Ge6SeTe5 [No. 8], -1% biaxial strain in the (001) plane | SCAN | strain energy per atom 1.134 meV atom⁻¹ | average of the two in-plane principal stresses (tension taken as positive) -0.647 GPa
θ-aluminium oxide, +1.12% shear strain between [001] and [010] | PBE+D3(BJ) | calculated lowest direct band-gap energy E_dir 4.757 eV [experiment: unstrained Al2O3 (sapphire, R-3c): band gap = 9.0 eV (300 K)]
ScInAl2N4 [Imma], Imma order with 62% unlike pairs | LDA | calculated band gap Eg 1.93 eV
14H-carborundum, +1.6% biaxial strain in the (0001) plane | PBE0@PBE | calculated lowest direct band-gap energy E_dir 4.574 eV [experiment: unstrained SiC (cubic, F-43m): smallest direct gap = 6.0 eV (300 K)]
WS2 (tungsten disulphide) [No. 194], +1% biaxial strain in the (0001) plane | PBE+D3(BJ) | strain energy per atom 3.226 meV atom⁻¹ | average of the two in-plane principal stresses (tension taken as positive) 2.913 GPa
ZrSn4S8Se2 [No. 156] | rev-vdW-DF2 | calculated band gap Eg 0.52 eV
NiPd [No. 187] | revPBE | density of states N(E) averaged over approximately EF ± 0.2 eV 2.090 states/eV per atom | near-EF spin polarization -84.89 % | maximum local spin moment 0.847 Bohr magnetons
HfTiCl6 [P312], at 3 GPa | vdW-DF-C09 | magnetic moment 0.25 μB/atom